Calculated properties

Formula & System & Theory & Remark & ΔE(passivation) with F$_2$ molecules as the source or sink of atoms, for ε$_F$ at midgap in In$_{0.5}$Ga$_{0.5}$As (negative values exothermic) [eV] & Reaction energy for defect + HF → passivated defect + 1/2 H$_2$ (negative if exothermic), Fermi level at midgap of In$_{0.5}$Ga$_{0.5}$As [eV] \\
\hline
F-decorated As vacancy near the Al$_2$O$_3$ interface on the As-terminated In$_{0.5}$Ga$_{0.5}$As(001) surface & 1.1 Å below the upper Al$_2$O$_3$/As-terminated In$_{0.5}$Ga$_{0.5}$As(001) interface (interface 1), in the In$_{0.5}$Ga$_{0.5}$As & DFT-r2SCAN & one site in one model; not checked against measurements & -4.84 & -2.03 \\